Calculated properties

## glassy Al₂O₃, reaction Al-O + H2 → Al-H + H-O of one molecule with one Al-O bond, at one 1.72 Å bond picked for a low transition state, with the attacked Al bonded to 4 O, and the leaving O to 3 Al at angles of 127° and 148° to the bond, with the molecule beside it, before it reacts
r2SCAN+rVV10 results
remark: a learned potential made the glass; other bonds change too
Bader charge of the attacked Al: 2.47 e
Bader charge of the leaving O: -1.62 e
Bader charge of the molecule's attacking H: -0.08 e
Bader charge of the transferred H: 0.05 e